With r²SCAN+rVV10, we obtain for a freestanding (111)-oriented ZrO2 thin film 10 cation layers thick, cut from the ferroelectric orthorhombic Pca2_1 phase (polar axis c, with 1 × (F⁻ added on the positive face and O replaced by F on the negative face) per 46 Å² cell) (remark: not checked against measurements) a surface stress f along the 7.17 Å cell axis (f > 0 for tension) of 4.96 N/m, a surface stress in the in-plane direction orthogonal to the 7.17 Å edge of the surface cell (positive values tensile) of 3.07 N/m and an abs. shear surface stress (along the 7.17 Å cell axis) of 0.22 N/m.